Simulation summary

## tetragonal Ba2 Fe3 O8 Y1 (No. 123)
DFT-r2SCAN results
magnetization M: 0.00 μ_B/atom

## SiC (Pmn21)
DFT-HSE06 results
calculated VBM–CBM gap: 2.10 eV
expt.: SiC (6H, P63mc): band gap 3.03 eV (0 K, indirect)

## monoclinic Cr1 Li1 O8 V6 (No. 12)
r²SCAN+U results
E_f: -2.15 eV per atom

## hexagonal B4 Sn1 Ti3 (No. 187)
DFT-r2SCAN results
E_f: -0.92 eV per atom

## hexagonal Nb1 O2 Rb1 (No. 194)
r²SCAN+rVV10 results
bulk modulus K: 154 GPa

## Nb3Ni9Al4 (Pm-3m)
DFT-PBE results
shear modulus: 55.4 GPa
Young's modulus: 150 GPa

## tetragonal Ca2 Cs1 H5 (No. 140)
DFT-r2SCAN results
atomic volume: 18.1 Å3/atom

## orthorhombic Rb1 Sb4 Zn4 (No. 65)
r²SCAN+rVV10 results
magnetization M: 0.00 μ_B/atom

## trigonal Al2 Ni2 Pt1 Zn1 (No. 164), spin-paired calculation
DFT-r2SCAN results
atomic volume: 12.6 Å3/atom

## β-CsBiS2 (P21/c)
HSEsol results
atomic volume: 33.2 Å3/atom

## orthorhombic Pt1 V2 (No. 63)
DFT-PBE results
E_f: -0.29 eV per atom

## ZrCuSn (P63mc)
DFT-r2SCAN results
magnetization M: 0.00 μ_B/atom

## tetragonal Au4 Mg1 Sc1 (No. 123)
DFT-r2SCAN results
magnetization M: 0.00 μ_B/atom

## BaFe2AsP (I4mm)
DFT-r2SCAN results
mass density: 5.77 g/cm3
crystal binding energy relative to isolated atoms: 4.27 eV per atom
electronic density of states at the Fermi level N(EF): 0.10 per eV per atom

## hexagonal Co1 O5 Sr3 (No. 186)
r²SCAN+U results
magnetization M: 0.00 μ_B/atom

## orthorhombic S3 Sn1 Sr1 (No. 62)
DFT-r2SCAN results
calculated VBM–CBM gap: 1.12 eV

## Mn2FeO2(AsO4) (P-1)
r²SCAN+U results
mass density: 4.64 g/cm3
decomposition energy (negative if stable): 51 meV atom⁻¹

## LiCa2Ag (Fm-3m)
DFT-r2SCAN results
E_f: -0.13 eV per atom

## trigonal Mg1 Na2 S2 (No. 164)
DFT-HSE06 results
calculated direct band gap: 3.44 eV

## TiVF6 (Fm-3m)
DFT-r2SCAN results
magnetization M: 0.00 μ_B/atom

## tetragonal Bi1 Pd6 Tl1 (No. 123)
DFT-r2SCAN results
E_f: -0.27 eV per atom

## hexagonal Br1 Cl1 H1 Sc1 (No. 186)
r²SCAN+rVV10 results
atomic volume: 18.0 Å3/atom

## hexagonal N2 Nb1 Y1 (No. 194)
the RPA on formation and cohesion (on PBEsol's orbitals) results
RPA formation energy: -1.55 eV per atom

## ScCrF5 (C2/m)
DFT-PBEsol results
E_f: -3.16 eV per atom